When Lu5Sc3C6 (P1) is calculated with r2SCAN-L (remark: doubtful: it includes the strain energy of another functional's geometry), the enthalpy of formation is -0.55 eV per atom.

We ran HSE06 on YPtSn (P-62m) (remark: doubtful: it includes the strain energy of another functional's geometry) and found that its enthalpy of formation is -1.28 eV per atom.

We ran PET-MAD-S 1.6 (machine-learned potential) on Ba2Mg4AgAuSi2 (Amm2) and found that its enthalpy of formation is -0.44 eV per atom.

When FeB-type ZrGe is calculated with r2SCAN+SOC (remark: doubtful: it includes the strain energy of another functional's geometry), the enthalpy of formation is -0.88 eV per atom.